Simulation summary

Formula & Case & Method & Remark & Formation energy (charge +2) [eV] & Formation energy (charge +1) [eV] & Formation energy (charge 0) [eV] & Formation energy (charge -1) [eV] & Formation energy (charge -2) [eV] \\
\hline
a-Si$_{3}$N$_{4}$ & carbon in an interstitial position, mean over sites, Fermi level at the valence band's top, against graphite & DFT (r2SCAN) & the same calculation in HSE06 failed its lab check in oxides; a learned potential made the glass & 1.85 & 2.28 & 3.01 & 4.99 & 6.81 \\